Computed values

trigonal TaCo₂Sb₂ (P3̄m1, no. 164) was studied in PET-OMat-S (machine-learned potential), where its lowest optical phonon frequency at Γ (imaginary shown as negative) equals 90.18 cm^-1.
LaZn3Si (I4mm) was studied in DFT-PBEsol, where its intrinsic resistivity at 300 K equals 24.1 μΩ·cm.
Within DFT-HSE06, triclinic ordered Al₀.₅In₀.₅GaS₂Se (P1, no. 1) is found to have a formation energy per atom of -0.81 eV atom⁻¹.
rhombohedral Pb₂In₂STe₄ (R3m, no. 160) (in the Pb₂Bi₂STe₄ lattice) was studied in r2SCAN+rVV10, where its density of states within about 0.2 eV of the Fermi energy equals 0.267 states/eV per atom.